Computed values

r2SCAN predicts that orthorhombic Br2 Li1 Na1 [Pmc2₁] has a maximum longitudinal piezoelectric stress coefficient of 0.38 C m⁻², a hydrostatic piezoelectric strain constant of 2.8 pC/N, a highest piezoelectric coupling k² for thickness-longitudinal vibration of 14.9 %, a maximum thickness-shear mode (TSM) coupling k² of 35.2 %, a largest transverse piezoelectric stress coefficient e31,f of a film clamped in plane of 0.50 C m⁻² and a max. harvester FoM e31,f²/ε of 5.4 GPa.
PBEsol gives monoclinic Mg1 Na2 S4 Si1 [Pc] a maximum longitudinal piezoelectric stress coefficient of 0.65 C m⁻², a highest piezoelectric coupling k² for thickness-longitudinal vibration of 14.2 %, a maximum thickness-shear mode (TSM) coupling k² of 32.0 %, a largest transverse piezoelectric stress coefficient e31,f of a film clamped in plane of 0.95 C m⁻² and a max. harvester FoM e31,f²/ε of 12.0 GPa.
PBEsol gives NaHoTi2O6 [Pmn21] a maximum longitudinal piezoelectric stress coefficient of 5.79 C m⁻², a maximum longitudinal piezoelectric coefficient d33 of 48.4 pC/N, a piezoelectric voltage coefficient g33 along the direction of its maximum of 48.8 mV m/N, a largest shear piezoelectric strain constant of 114.5 pC/N, a hydrostatic piezoelectric strain constant of 11.7 pC/N and a highest piezoelectric coupling k² for thickness-longitudinal vibration of 17.4 %.